HfZrO₄ in P2₁, substitutional Ba impurity at the Hf site (BaHf), an ordered alloy by r²SCAN (remark: this charge state isn't settled) -> distance between Ba and its nearest neighbor O in the -1 charge state 2.32 Å, barium displacement from the lattice site in the -1 charge state 0.24 Å, distance between Ba and its nearest neighbor O in the -2 charge state 2.32 Å, barium displacement from the lattice site in the -2 charge state 0.18 Å